1. WMo2O6 (space group P42/mnm), (100) surface: DFT-r2SCAN surface energy σ 1.35 J/m2
2. cubic PbY16Zn7S32 (space group P-43m, cubic), (211) slab: DFT-r2SCAN surface energy σ 0.73 J/m2
3. tetragonal Pt3Ga (space group P4/mbm, tetragonal), (102) slab: DFT-r2SCAN surface energy σ 1.80 J/m2
4. L12 VPd3, (211) slab: DFT-r2SCAN surface energy σ 1.83 J/m2
5. Gd2Hf2O7 (space group Fd-3m), (331) surface: DFT-r2SCAN surface energy σ 1.33 J/m2
6. Lu2Pd2Sn (space group P4/mbm), (310) surface: DFT-r2SCAN surface energy σ 1.30 J/m2
7. D024 HfPt3, (10-11) slab: DFT-r2SCAN surface energy σ 2.31 J/m2
8. triclinic ZnGa3ON3 (space group P1, triclinic), (100) slab: DFT-r2SCAN surface energy σ 1.65 J/m2
9. triclinic ordered Hf0.75Zr0.25O2 (space group P-1, triclinic), (-112) slab: DFT-r2SCAN surface energy σ 1.44 J/m2
10. Na3LiHf2S6 (space group C2/m), (10-1) surface: DFT-r2SCAN surface energy σ 0.48 J/m2
11. Ba3SbN (space group Pnma), (001) surface: DFT-r2SCAN surface energy σ 0.43 J/m2
12. trigonal SrGaSiH (space group P3m1, trigonal), (0001) slab: DFT-r2SCAN (remark: may be polar) surface energy σ 0.68 J/m2
13. tetragonal Fe2CoB2 (space group P4/mbm, tetragonal), (301) slab: DFT-r2SCAN surface energy σ 2.83 J/m2
14. hexagonal LaMg6Zn4 (space group P-6m2, hexagonal), (11-20) slab: DFT-r2SCAN surface energy σ 0.92 J/m2
15. SmCo2Si2 (space group I4/mmm), (103) surface, no spin: DFT-PBEsol surface energy σ 1.92 J/m2
16. YAg3Te3 (space group R-3), (01-12) surface: DFT-r2SCAN surface energy σ 0.36 J/m2
17. Y3Mg (space group P63/mmc), (0001) surface: DFT-r2SCAN surface energy σ 0.95 J/m2
18. tetragonal Li2SrCoO4 (space group I-42m, tetragonal), (001) slab: DFT-r2SCAN (remark: may be polar) surface energy σ 1.20 J/m2
19. monoclinic Ag2CdSnSe4 (space group Pm, monoclinic), (10-2) slab: r2SCAN+rVV10 (remark: perhaps lowered by a distortion) surface energy σ 0.37 J/m2
20. orthorhombic ordered Mg0.75Zn0.25Te (space group Pmm2, orthorhombic), (122) slab: r2SCAN+rVV10 surface energy σ 0.45 J/m2
21. orthorhombic Sc3Se (space group Pnma, orthorhombic), (111) slab: DFT-r2SCAN surface energy σ 1.19 J/m2
22. monoclinic CsSmW2O8 (space group C2/c, monoclinic), (11-2) slab: DFT-r2SCAN surface energy σ 0.64 J/m2
23. tetragonal Ta4W5 (space group I4/mmm, tetragonal), (310) slab: DFT-r2SCAN surface energy σ 3.54 J/m2
24. Al5Sb3Te3 (space group Pmm2), (010) surface: DFT-r2SCAN surface energy σ 0.60 J/m2